DFT results

* orthorhombic CGeSi2 [No. 31], (100) surface plane, film 5.0 angstroms in thickness: GGA-PBE (remark: doubtful: it includes the strain energy of another functional's geometry) surface energy 1.23 J/m²
* monoclinic In4SSeTe2 [No. 6], atomically thin sheet, 2L: PBE+D3(BJ) mean distance to the nearest neighbour 2.703 Å, height between the outermost atoms 13.97 Å, mean spacing of the layers 8.438 Å